DFT results

With PET-MAD-S 1.6 (machine-learned potential), we obtain for Ba1 In3 (Pm-3m) a Voigt–Reuss–Hill shear modulus of 19.26 GPa, a VRH Young's modulus of 47.88 GPa, an elastic modulus C11 of 50.93 GPa, an elastic modulus C12 of 21.15 GPa, an elastic modulus C44 of 22.87 GPa and an isotropic Poisson ratio (VRH) of 0.243.